1. C28H18N6 in P-1: r2SCAN+rVV10 formation energy from the elements 0.10 eV atom⁻¹
2. Sb$_{2}$OSe$_{2}$ in Cmc2$_{1}$, orthorhombic: r2SCAN formation energy from the elements -0.54 eV atom⁻¹
3. Y2TiVO6 in P21/c: r2SCAN+U formation energy from the elements -3.47 eV atom⁻¹
4. SrAgAs in I41md: r2SCAN+rVV10 formation energy from the elements -0.85 eV atom⁻¹
5. Cu6OF11 in P1: r2SCAN formation energy from the elements -1.68 eV atom⁻¹
6. Ag$_{3}$Zn$_{8}$Ga$_{2}$ in R$\bar{3}$m, rhombohedral: r2SCAN formation energy from the elements 0.07 eV atom⁻¹
7. Fe$_{2}$HfSb in P6$_{3}$/mmc, hexagonal: r2SCAN formation energy from the elements -0.12 eV atom⁻¹
8. K$_{2}$Pb(CO$_{3}$)$_{2}$ in R$\bar{3}$m, rhombohedral: r2SCAN formation energy from the elements -1.71 eV atom⁻¹